Simulation summary

1. Sr6ZnFe2WO14 (space group C2): r²SCAN+U shear modulus G 67 GPa, Young's modulus E 172 GPa
2. GaAl2RhO6 (space group R3): hybrid DFT (HSE06) E_f -2.26 eV/atom
3. BaAl2As2 (space group P6_3/mmc): DFT (r2SCAN) atomic volume 26.5 Å^3/atom
4. GdPaO4 (space group R-3m): r²SCAN (on a learned potential's structures, which DFT didn't relax again where its forces were small, with any size correction from that potential's own relaxations) 3D migration barrier of interstitial H 0.74 eV
5. C3S2 (space group Cmce): hybrid DFT (HSE06) calculated smallest direct band-gap energy Eg,dir 2.55 eV
6. ordered GaGe0.5Si0.5Se (space group R-3m), start: r²SCAN: GW (G0W0 from r²SCAN) calculated VBM–CBM gap 1.41 eV
7. YInSe3 (space group R3m): hybrid DFT (HSE06) calculated VBM–CBM gap 1.57 eV
8. Ba8Zn9Al2Si35 (space group R3): DFT (r2SCAN) net magnetization 0.00 μ_B/atom